| Crystal | Symmetry | System | Functional | Remark | Substitution energy [eV] |
|---|---|---|---|---|---|
| ordered Ba0.5Ca0.5RhGe | P4mm | point defect Si_Ge (site 2 of 2), 1 out of 8 | DFT-r2SCAN | - | -0.28 |
| AgNCO | P21/m | point defect As_Ag, 1 out of 8 | DFT-r2SCAN | doubtful: it includes the strain energy of another functional's geometry | 1.90 |
| T′-La-438 | - | point defect Ge_Ni (site 1 of 2), 1 out of 6 | DFT-HSE06 | doubtful: it includes the strain energy of another functional's geometry | -1.92 |
| TiFe4Zn intermetallic | F-43m | point defect Ag_Zn, 1 out of 4 | PET-OMat-S (machine-learned potential) | - | 0.83 |
| ordered Sc0.25In0.5Ga0.25N | Cm | point defect Zr_Sc, 1 out of 4 | r2SCAN+D3(BJ) | - | 1.69 |
| Pb4SnS2Se3 | R3m | point defect Bi_Se (site 3 of 3), 1 out of 12 | r2SCAN+SOC | doubtful: it includes the strain energy of another functional's geometry | 1.89 |
| magnesium tin oxide (MgSnO2) | Ama2 | point defect N_O (next to 1 Mg and 3 Sn), 1 out of 16 | optB88-vdW | doubtful: it includes the strain energy of another functional's geometry | 4.54 |
| Ba2MgUO6 | Fm-3m | Sr substituting for Ba, 1 in 8 | LDA+SOC | - | 0.29 |
| Ga5AlP2Sb4 | P3m1 | point defect In_Al, 1 out of 4 | DFT-PBEsol | - | 0.35 |
| Mg4IrZn | I4/mcm | Co substituting for Ir, 1 in 8 | MACE-MPA-0 (machine-learned potential) | - | 1.47 |
| CdZnSSe | Pmm2, No. 25 | B dopant on a Zn site (site 2 of 3), substitution level 1/6 | DFT-r2SCAN | - | 3.43 |
| La3Se2S | P-3m1 | point defect I_S, 1 out of 4 | DFT-PBEsol | - | 2.34 |
| Hf3Zr4CN6 | P1 | point defect O_N (site 1 of 6), 1 out of 12 | DFT-HSE06 | - | -1.05 |
| La5Si2Sb | Fmmm | point defect Ge_Si, 1 out of 8 | DFT-HSE06 | doubtful: this method may have relaxed the cell to another structure than the given one | -0.44 |
| beta-gallium monosulfide | - | point defect Zn_S, 1 out of 16 | DFT-HSE06 | doubtful: it includes the strain energy of another functional's geometry | 3.99 |
| LaYAl2 intermetallic | Fm-3m | point defect Ni_Al, 1 out of 16 | BEEF-vdW | doubtful | 0.59 |
| ferrosoferric oxide | Fd-3m | point defect Mo_Fe (4-fold site), 1 out of 12 | DFT-PBEsol | - | 1.48 |
| scheelite lanthanum orthoniobate | - | point defect Zn_Nb, 1 out of 10 | DFT-r2SCAN | - | 11.56 |
| ordered Mg0.5Zn0.5Se0.25Te0.75 | Pm | point defect Cl_Se, 1 out of 4 | PET-OMAD-S (machine-learned potential) | - | -0.06 |
| Ni2SiO4 | Fd-3m | Ag substituting for Si, 1 in 4 | optPBE-vdW | doubtful: it includes the strain energy of another functional's geometry | 7.17 |
| ScZr3Ru4 intermetallic | R-3m | point defect Nb_Sc, 1 out of 4 | DFT-PBEsol | - | 0.74 |
| wurtz-stannite Ag2CdSnS4 | - | point defect Zn_Ag, 1 out of 8 | DFT-PBEsol | - | -0.42 |
| hafnium niobium titanium carbide (HfNbTi3C5) | R3m | point defect Ta_Ti (site 3 of 3), 1 out of 12 | DFT-r2SCAN | - | 0.28 |
| lanthanum indium chloride (La4InCl5) | P-1 | point defect S_Cl (site 2 of 3), 1 out of 20 | PET-OMAD-S (machine-learned potential) | - | -0.25 |